Calculated properties

Calculations on HfLi₄Zn (F4̄3m) with LDA (remark: doubtful: it includes the strain energy of another functional's geometry) yield an E_form of 0.2 eV atom⁻¹. Calculations on Ba₂Sr₂SiGeS₈ (Pm) with MS1 (remark: doubtful: it includes the strain energy of another functional's geometry) yield an E_form of -1.7 eV atom⁻¹.